| Compound | System | Method | Remark | BE(W 4f7/2) relative to the Fermi edge with single-line experimental calibration [eV] | ΔEB(W 4f7/2) relative to the substrate line [eV] |
|---|---|---|---|---|---|
| clean W(110) | surface W atom (bonded to 10 W, and to S of the adsorbate; level with the adsorbate-free surface's top heavy atom) beside intact adsorbed thiophene, θ = 0.88 nm⁻² | RPBE ΔSCF on r2SCAN+rVV10 geometries | its lab check passed, but had no case like this; at best metastable, as a reacted form is lower | 31.07 | -0.33 |